Calculated properties

We ran r2SCAN+rVV10 on Ce2Rb2Se5 (space group Cmce) and found that its mean Bader charge (Rb) is 0.80 e, its mean Bader charge (Ce) is 1.83 e and its mean Bader charge (Se) is -1.05 e.

We ran r2SCAN+U on FeO24P6V3 (space group R3) and found that its mean Bader charge (Fe) is 2.12 e, its mean Bader charge (V) is 2.51 e, its mean Bader charge (P) is 3.91 e and its mean Bader charge (O) is -1.38 e.